First-principles data

compound; space group; system; method; remark; result
PH₃ on beta-Si₃N₄ (0001) having 6.0 OH/nm² plus 6.0 NH/nm²; -; coverage 0.67 × 10¹⁴ cm⁻², molecular state; r2SCAN+rVV10; the surface is metastable, as it has a lower form; "net Bader charge on the adsorbate 0.04 e; vacuum level shift on adsorption -0.17 eV"
TiN; Fm-3m; (113) surface, unreconstructed, vicinal to N-ended (111), lowest-energy edge termination in PBEsol at midway chemical potentials, whose least coordinated atom is N with 3 neighbours, with 0.33 fewer N atoms per period than the crystal and its terraces would have; GGA-PBEsol; not checked against measurements; surface energy (chemical potentials midway between the pure elements' limits) 2.6 J/m²
RuAl; #221; free-standing (111) slab, 0.78 nm thick,, 9 atomic layers, Al-terminated on both sides, ordered H adlayer of 6.5 atoms/nm² on the top surface, T = 300 K, transport along [101̄], projected onto atomic spheres; r²SCAN; -; "share of the ballistic conductance (layer 6 from the top, Ru) 13.4 %; share of the ballistic conductance (layer 7 from the top, Al) 1.1 %; share of the ballistic conductance (layer 8 from the top, Ru) 33.5 %; share of the ballistic conductance (layer 9 from the top, Al) 2.9 %"
the gas-phase dissociation Ge(OH)(OtBu)⁻ → Ge(OH) + OtBu⁻; -; -; ωB97M-V//ωB97X-D3(BJ); not checked against measurements; dissociation energy at 0 K 2.36 eV
isolated O⁰–Te⁰ atom pair; -; minimum-energy electronic state among those found; scalar-relativistic r2SCAN; -; "energy of the next electron configuration found above the lowest (0.4 Å apart) 0.40 eV; energy of the next electron configuration found above the lowest (0.45 Å apart) 0.52 eV; energy of the next electron configuration found above the lowest (0.5 Å apart) 0.37 eV; energy of the next electron configuration found above the lowest (0.8 Å apart) 0.94 eV; energy of the next electron configuration found above the lowest (0.9 Å apart) 0.08 eV"
gas-phase dissociative electron attachment e⁻ + SiCl3(NEtMe) → SiCl2(NEtMe)⁻ + Cl; -; -; r2SCAN-D4//ωB97X-D3(BJ); not checked against measurements; thermochemical threshold energy at 0 K 2.52 eV
otherwise clean Ge(001)-2×1; -; reaction H* + H* → H2(g) (recombinative desorption) at neighbouring atoms of two dimers in one row (Ge-H and Sn-H), 2.56 nm² cell; HSE06-D3(BJ)//r2SCAN+rVV10; r2SCAN+rVV10 missed its lab check on barriers; "activation barrier 1.33 eV; reverse barrier (from the adsorbed products) 0.73 eV"
gas-phase reaction Al(CH3CH(CH2)CH3)2F → Al(CH3CH(CH2)CH3)(CH3)F + CH3CHCH2; -; -; optB88-vdW//PBE0-D3(BJ); the same calculation in ωB97M-V missed its lab check on main-group barriers; activation enthalpy at 298 K (one step) 128.5 kJ/mol
gas-phase reaction TiMe(NMe2)3 → TiMe(NMe2)2 + NMe2; -; -; r2SCAN-D4//PBE0-D3(BJ); not checked against measurements; bond dissociation enthalpy at 298 K 334.3 kJ/mol
zinc-blende CdS; -; P substituting for S; DD-RSH-CAM; -; "distance from the P atom to its nearest neighbour, S (charge +3) 2.02 Å; displacement of the P atom from the lattice site (charge +3) 1.30 Å; distance from the P atom to its nearest neighbour, S (charge +2) 2.10 Å; displacement of the P atom from the lattice site (charge +2) 1.12 Å; distance from the P atom to its nearest neighbour, S (charge +1) 2.20 Å; displacement of the P atom from the lattice site (charge +1) 0.70 Å"
c-[C(CHC)CH(O)CHCHCHCH]* + O* → c-[C(CHC)CH(O)CCHCHCH]* + OH* on Ru(101̄5); -; -; optB88-vdW//rev-vdW-DF2; not checked against measurements; reaction energy (each species adsorbed separately) 0.90 eV
hydroxylated (1̄11) surface of monoclinic ZrO₂, bearing 4.5 bridging OH groups per square nanometre; -; "reaction (O)2Zr(NEtMe)2* + H2O → (O)2Zr(NEtMe)(OH)* + HNEtMe (co-reactant's ligand exchange; following O-H* + Zr(NEtMe)4 → O-Zr(NEtMe)3* + HNEtMe and then O-H* + O-Zr(NEtMe)3* → (O)2Zr(NEtMe)2* + HNEtMe; the grafted Zr is bonded to four O of the surface), in-plane supercell area 1.33 nm²"; RPBE//r2SCAN+rVV10; "not checked against measurements; the reference surface relaxed to a lower form"; "adsorption energy before reaction (negative if bound) -0.59 eV; reaction energy (from the separated reactants to the separated products) 0.47 eV; reaction energy (from the separated reactants to the separated products, at the best site found) -0.85 eV; reaction energy (from the separated reactants to the adsorbed products, before desorption) -0.45 eV; desorption energy of the gaseous product 0.92 eV"
reaction in which aqueous acid, as H₃O⁺, hydrolyzes the Nb–N bond of a NbO(OH)₂-NHNbO(OH)₂ cluster mimicking an oxidized niobium nitride surface; -; 3 extra explicit H2O, [etchant] = 1 M, hydrolysis pathway; LC-ωPBE-D3(BJ)/SMD//B3LYP-D4; "this method missed its lab check; the change with temperature is unreliable; rough, as its top isn't a saddle; the metal has fewer neighbors than in many solids, so may react far more easily than its film; the metal may hold too few waters; ωB97M-V's barriers on metals are below measured ones; forms with a further bridge, which can be much lower, were left out"; "log10 of the Eyring rate per bond in s⁻¹ (80 °C, 1 mol/L of etchant) 8.3; log10 of the Eyring rate per bond in s⁻¹ (160 °C, 1 mol/L of etchant) 9.4"
amorphous SiO₂ surface with OSiMe3 and OH coverages of 2.1 and 2.1 nm⁻², respectively; -; etch step (*O)3Si(OH) + HF(g) → (*O)3SiF + H2O(g) (HF replacing OH), reaction site: Si, initial bonds to O: 1.60, 1.61, 1.62 and 1.65 Å, bond broken: 1.62 Å, cell area: 1.45 nm²; HSE06-D3(BJ)//r2SCAN+rVV10 with a CCSD(T) cluster correction; "r2SCAN+rVV10 missed its lab check on barriers; one patch of a glass that a learned potential made; one site of one small amorphous model"; "activation barrier (from the adsorbed state) 1.33 eV; transition-state energy (relative to the separated reactants) 0.88 eV; reverse barrier (from the adsorbed products) 1.51 eV"
InGaZnO₄; #10; defect pair of F substituting for O and Li substituting for Zn, cation-ordered structure, lowest-energy configuration for each charge state; r²SCAN; not checked against measurements; "lowest principal value of the elastic dipole (positive if it expands the crystal) (charge 0) -3.5 eV; middle principal value of the elastic dipole (positive if it expands the crystal) (charge 0) -0.7 eV; highest principal value of the elastic dipole (positive if it expands the crystal) (charge 0) -0.5 eV"
amorphous In-Zn-O with In:Zn = 1:2; -; "O atom (bonded to 3 In and 1 Zn; to 4 In without the defect; 2.19 Å from the defect) at an O vacancy (charge +2; the missing O was bonded to 1 In and 3 Zn; nearest metals Zn at 2.0 Å, Zn at 2.2 Å, In at 2.4 Å, Zn at 2.7 Å and Zn at 3.3 Å)"; HSE06 on r2SCAN geometries; "such values missed their lab check; a learned potential made the glass; includes a lasting rearrangement of the glass"; quadrupole coupling C_Q of ¹⁷O -2.99 MHz
CuAl₂; #140; W substituting for Cu, rich limits from the elemental reference phases or the onset of spontaneous vacancy formation, neglecting secondary compound phases; r²SCAN; not checked against measurements; "solution energy (Cu-rich, W from bulk W) 1.90 eV; solution energy (Al-rich, W from bulk W) 1.42 eV"
bare monoclinic HfO2(-111); -; one impact of a neutral 25 eV Cl atom, incident along the normal, on a line that passes 0.80 Å from O 1.2 Å below the top and 1.59 Å from Hf 1.2 Å below the top, slab at 0 K; r²SCAN; "not checked against measurements; one trajectory, not a mean"; lasting energy change (of the relaxed slab holding the Cl and whatever left it, at rest, over the untouched slab and the free projectile) -0.08 eV
dual cation-doped m-Hf₀.₅Zr₀.₅O₂ (P21/c) with La on 6.25% and Y on 6.25% of cation sites and charge-compensating vacancies on 3.12% of O sites; -; zero external stress, random alloy modelled by one Hf₁₄Zr₁₄La₂Y₂O₆₂ SQS; DFT-LDA; not checked against measurements; calculated band gap (counting any defect levels) 3.4 eV
SnF₂Cl + Cl⁻ channel of DEA to gaseous SnF₂Cl₂; -; -; CCSD(T)//ωB97X-D3(BJ); not checked against measurements; thermochemical threshold energy at 0 K 0.10 eV
gaseous Sb(CF3)3; -; name: tris(trifluoromethyl)antimony; r2SCAN-D4//ωB97X-D3(BJ); not checked against measurements; "vertical ionization energy 10.41 eV; adiabatic ionization energy 9.77 eV; vertical electron affinity 0.33 eV; adiabatic electron affinity 1.41 eV; anion vertical detachment energy 2.96 eV"
gas-phase dissociative ionization e⁻ + ReO2(NMe2) → ReO(NMe2)⁺ + O + 2 e⁻; -; -; CCSD(T)//ωB97X-D3(BJ); "not checked against measurements; some of this molecule's thresholds have a large triples correction"; thermochemical threshold energy at 0 K 14.69 eV
clean tungsten (110) surface; -; "reaction C11H19O2* + H2O → Hthd + OH* at a full inhibitor layer of 2,2,6,6-tetramethyl-3,5-heptanedione (enol) (bound by Hthd → C11H19O2* + ½ H2; 1.3 per nm²), 1.48 nm² slab cell, gas phase at 10 Pa"; transition-state theory on rev-vdW-DF2//r2SCAN+rVV10; "r2SCAN+rVV10 missed its lab check on layers' densities and losses; a higher saddle may lie on the way"; "log10 of the net rate per site in s⁻¹, ignoring competing reactions (150 °C) -20.0; log10 of the net rate per site in s⁻¹, ignoring competing reactions (250 °C) -14.5; log10 of the net rate per site in s⁻¹, ignoring competing reactions (350 °C) -10.8; log10 of the net rate per site in s⁻¹, ignoring competing reactions (450 °C) -8.1"
one Mn atom on free-standing graphene with a single C vacancy, at 4% biaxial tension; -; -; r2SCAN+rVV10; "not checked against measurements; leaving the opening costs more"; barrier to pass through the sheet from where it lands 1.39 eV